DFT (PBEsol) gives ordered BaHf₀.₅Zr₀.₂₅Ti₀.₂₅S₃ (I4mm, No. 107) a density of 5.002 g/cm³, a ⟨d_NN⟩ of 2.608 Å, a cell length a of 9.816 Å, a c-axis lattice parameter of 9.855 Å, a mean bond length at the Ti site for 6-fold coordination of 2.407 Å and a mean bond length at the Zr site for 6-fold coordination of 2.485 Å.